Calculated properties

Task: estimate the WC result for Ga₂S₃ (010) [Cm, monoclinic] (5.5 Å film).
Answer: CBM depth below vacuum 4.1 eV

Task: estimate the rVV10 result for Sr incorporated on the Ta sublattice (site 3 of 3) in 4H(a)-TaSe₂ (1 in 16).
Answer: electronic DOS in a window of about ±0.4 eV centered on the Fermi energy 0.659 states/eV per atom

Q: What does DFT-r2SCAN give for ZrTi₆Si₄ [R3̄m, rhombohedral]?
A: The theoretical density is 4.630 g/cm3, the average distance from each atom to its closest neighbor is 2.647 angstrom, the length of lattice vector a is 5.416 angstrom, the unit cell dimension c is 20.79 angstrom and the average distance d_avg from Si to the 10 nearest atoms is 2.779 angstrom.

Task: estimate the DFT-PBEsol result for Cr substituting for Au in Au3Cu [Pm-3m] (4.17% Cr).
Answer: electronic DOS in a window of about ±0.4 eV centered on the Fermi energy 0.317 states/eV per atom, spin polarisation in the vicinity of the Fermi level 0.24 %, total spin magnetic moment of the cell 3.908 Bohr magnetons and maximum site-projected spin moment 3.493 Bohr magnetons

Task: estimate the DFT-PBEsol result for Pd incorporated on the Ge sublattice in Sr₂GeO₄ [P2₁/c, monoclinic] (1 in 4).
Answer: substitutional energy 6.4 eV

Q: What does DFT-r2SCAN give for As incorporated on the Si sublattice (5-fold site) in Ca₂Pt₇GaSi₃ [I4̄m2, tetragonal] (1 in 6)?
A: The length of lattice vector a is 4.030 angstrom, the unit cell dimension c is 27.66 angstrom, the average distance from the dopant site to its 5 nearest neighbors is 2.473 angstrom and the change in average atomic volume is 0.744 %.

Q: What does DFT (LDA) give for Bi incorporated on the Pb sublattice in La₂PbTiO₆ [R3, rhombohedral] (1 in 4)?
A: The total spin magnetic moment of the cell is 0.998 Bohr magnetons and the maximum site-projected spin moment is 0.407 Bohr magnetons.

Q: What does DFT-HSE06 give for LaFeIrSi₂ [I4̄m2, tetragonal]?
A: The calculated E_gap is 0.0 eV.